Crystal; Case; Theory; Remark; Electron affinity (EA) [eV]
SiPH6F; sheet; DFT (r2SCAN); doubtful; 1.9
stannous oxide; nanosheet; PBEsol+D3; -; 2.6
InGaSSe; sheet; DFT (PBE); -; 4.5
Hf2SSe3; sheet; DFT-LDA; -; 5.2
indium monotelluride; nanosheet, in the InSe lattice; DFT-LDA; -; 4.1
InGaSe2; nanosheet, in-plane strain: +1.5%, biaxial; DFT (r2SCAN); doubtful; 4.4
WMoSeS2Te; nanosheet, uniaxial strain of +1.6% parallel to the shortest primitive vector, no Poisson relaxation; DFT (PBEsol); doubtful; 4.5
In5GaSe6; nanosheet, in-plane strain: +1.5%, biaxial; PBE+D3(BJ); doubtful; 4.6
molybdenum(VI) oxide; nanosheet, in-plane strain: +2.4%, biaxial; HSE06@PBE; -; 6.1
HgGeS2; nanosheet; hybrid DFT (HSE06); doubtful; 5.5
GeSb2Se2Te2; nanosheet; LAK; doubtful: the k-points may have missed a band edge, or a crossing of bands; 4.8
ZrPtS2Se2; nanosheet, +3% uniaxial strain along the shortest lattice vector; DFT (r2SCAN); doubtful; 5.3
GeBi2Te4; sheet, +2% uniaxial strain along a shortest lattice vector, other dimensions held; WC; doubtful; 4.5
PbSnI4; nanosheet; DFT (PBE); -; 4.0
Zr3SnS8; nanosheet; optB86b-vdW; -; 6.6
WSeTe; nanosheet, in-plane strain: +1%, biaxial; DFT (PBE); doubtful; 3.4